Calculated properties

## clean (110) facet of W, MoO2Cl2 adsorbed on a full inhibitor layer of aniline (bound by aniline → C6H6N* + ½ H2; 2.0 per nm²), less one molecule per cell,, in-plane cell area 1.48 nm²
transition-state theory on rev-vdW-DF2//r2SCAN+rVV10 results
remark: not checked against measurements; with estimated vibrations
E<sub>a</sub>(molecular desorption, 400 °C) in the Arrhenius rate law: 4.37 eV
log10 of the rate constant for non-dissociative desorption in s⁻¹ at 250 °C: -24.1
log10 of the rate constant for non-dissociative desorption in s⁻¹ at 400 °C: -14.7
log10 of the rate constant for non-dissociative desorption in s⁻¹ at 550 °C: -8.7

## a-TiO<sub>2</sub> slab with 4.1 surface OH per nm², TiCl4 adsorbed on a full inhibitor layer of acetic acid (bound by AcOH + OH* → C2H3O2* + H2O; 4.1 per nm²), less one molecule per cell,, in-plane cell area 1.46 nm²
transition-state theory on rev-vdW-DF2//r2SCAN+rVV10 results
remark: not checked against measurements; one patch of a glass that a learned potential made; with estimated vibrations
E<sub>a</sub>(molecular desorption, 250 °C) in the Arrhenius rate law: 0.65 eV
log10 of the rate constant for non-dissociative desorption in s⁻¹ at 150 °C: 9.7
log10 of the rate constant for non-dissociative desorption in s⁻¹ at 250 °C: 11.2
log10 of the rate constant for non-dissociative desorption in s⁻¹ at 350 °C: 12.2

## bare TiN(100) slab, Mo(C6H6)2 adsorbed on a full inhibitor layer of acetic acid (bound by AcOH → C2H3O2* + ½ H2; 5.6 per nm²), less one molecule per cell,, in-plane cell area 1.78 nm²
transition-state theory on optB88-vdW//r2SCAN+rVV10 results
remark: not checked against measurements; a structure isn't fully relaxed; with estimated vibrations
E<sub>a</sub>(molecular desorption, 250 °C) in the Arrhenius rate law: 1.09 eV
log10 of the rate constant for non-dissociative desorption in s⁻¹ at 150 °C: 3.4
log10 of the rate constant for non-dissociative desorption in s⁻¹ at 250 °C: 6.0
log10 of the rate constant for non-dissociative desorption in s⁻¹ at 350 °C: 7.6

## amorphous Al2O3 with 7.2 OH per nm², MoO2Cl2 adsorbed on a full inhibitor layer of phenol (bound by phenol + OH* → C6H5O* + H2O; 3.6 per nm²), less one molecule per cell,, 1.11 nm² cell
transition-state theory on r2SCAN+rVV10 results
remark: not checked against measurements; one patch of a glass that a learned potential made; the slab has a lower form; with estimated vibrations
E<sub>a</sub>(molecular desorption, 400 °C) in the Arrhenius rate law: 1.07 eV
log₁₀ of the Arrhenius prefactor for desorption of the intact molecule, in s⁻¹, at 400 °C: 18.0
log10 of the rate constant for non-dissociative desorption in s⁻¹ at 250 °C: 7.7
log10 of the rate constant for non-dissociative desorption in s⁻¹ at 400 °C: 10.0
log10 of the rate constant for non-dissociative desorption in s⁻¹ at 550 °C: 11.5